First-principles data

Crystal  Space group  System  Method  Remark  Average electron effective mass [mₑ]
AlGaInAs<sub>3</sub>  P3m1, No. 156  -  r2SCAN  -  0.06
CdHg3Br8  Pmm2  -  LDA  -  0.21
potassium metastannate (K<sub>2</sub>SnO<sub>3</sub>)  Pnma, No. 62  -  PBEsol  -  0.41
ordered In<sub>0.5</sub>Ga<sub>0.5</sub>S<sub>0.75</sub>Te<sub>0.25</sub>  Cm, No. 8  -  PBE+D3(BJ)  -  0.15
ordered HfSn<sub>0.5</sub>Ge<sub>0.5</sub>O<sub>4</sub>  Immm, No. 71  -  r2SCAN  -  0.36
ordered Hf<sub>0.5</sub>Ti<sub>0.5</sub>S<sub>2</sub>  Pc, No. 7  -  PBE  doubtful  2.79
ZrPtS4  Imma  -  PBE  -  0.42
Sn2Ge2SSe3  Pm  sheet, 2 layers  LDA  -  0.24
GaIn<sub>5</sub>Te<sub>6</sub>  -  isolated sheet  r2SCAN  -  0.18
In<sub>3</sub>ScO<sub>6</sub>  R3, No. 146  -  PBE  -  0.28
Tl6SiGeF14  Cmmm  -  r2SCAN  -  0.49
In<sub>2</sub>Sc<sub>3</sub>YN<sub>6</sub>  Pmmm, No. 47  -  PBEsol  -  0.27